First-principles data

crystal  case  functional  remark  E_form in charge state q = 0, referenced to the as-built neutral configuration [eV]
regular Si-Si bond near the interface of SiO2 on Si(001) under 1.5% biaxial compression  1.5 Å into the Si from interface 1, at a site bonded to 1 O + 3 Si, Fermi level at the VBM of Si  r2SCAN  one site in one model; a lower state of another sort isn't counted; not checked against measurements  0.00
regular Si-Si bond near the Si4O5N2/Si(001) interface  0.1 Å into the amorphous Si4O5N2 from interface 2, at a site bonded to 1 N + 3 Si, Fermi level at the VBM of Si  r2SCAN  one site in one model; a lower state of another sort isn't counted; not checked against measurements  0.00